Calculated properties

r2SCAN predicts that a Ga DB (As_2O back-bonded) near Al2O3/GaAs(001) with Ga termination (0.5 Å into the GaAs from interface 2, the lower cation-terminated (001) face of GaAs against Al2O3, total charge 0, reaction: Ga• + H2 → Ga-H + H) (remark: one path at one site in one model; the released atom ends up bonded, not free; only H's modes are counted; not checked against measurements) has a zero-point vibrational energy (ZPVE) correction to the forward barrier height, with H of -0.113 eV, a zero-point vibrational energy (ZPVE) correction to the forward barrier height, deuterium case of -0.080 eV, a ΔZPE‡_rev (H) of -0.098 eV, a zero-point energy correction to the reverse barrier for deuterium of -0.070 eV, a ΔZPE of reaction for H of -0.015 eV and a difference in zero-point energy between products and reactants, with deuterium of -0.011 eV.